Computed values

Formula & Space group & Case & Theory & Remark & Formation energy per atom [eV/atom] & experiment \\
\hline
InGaPSb & P-4m2 & - & WC & - & -0.13 & - \\
AgBi2S3F & P21/m & - & DFT (r2SCAN) & - & -0.74 & - \\
AgAu & No. 141 & Fddd symmetry before relaxation & RPA@r2SCAN & - & -0.06 & Ag0.5Au0.5 (alloy, Fm-3m): formation enthalpy -0.95 kcal/mol (solid solution) \\
FeGa$_2$Hf & No. 63 & - & DFT (r2SCAN) & - & -0.31 & - \\
RhAsS & Pmn21 & - & revTPSS & doubtful: it includes the strain energy of another functional's geometry & -0.56 & - \\
Ga$_6$InP$_7$ & No. 146 & - & hybrid DFT (HSE06) & - & -0.48 & - \\
Br$_8$C$_{10}$N$_2$ & No. 14 & - & rVV10 & - & 0.27 & - \\
As$_4$BGaRb$_6$ & No. 5 & - & DFT-PBEsol & - & -0.32 & - \\